DFT results

When Y$_{5}$CuIn$_{4}$ [P4/mmm, no. 123] is calculated with WC (remark: doubtful: it includes the strain energy of another functional's geometry), the energy of formation is -0.5 eV/atom.
We ran PBEsol on a (11$\bar{2}$0) surface slab of SrAl$_{2}$H$_{2}$ (about 14 Å thick, with O for the outermost H) and found that its work function is 3.8 eV.
We ran HSE06 on a free-standing 2D crystal of NiBi$_{2}$F$_{8}$ [C2/m, no. 12] (2 layers) (remark: not the ground state) and found that its largest spin moment on one atom is 1.799 μB.
We ran PBEsol on As$_\text{S}$[0] in AgAsS [Pnma, no. 62] (48-atom cell, from the pure elements) and found that its defect formation energy is 1.0 eV.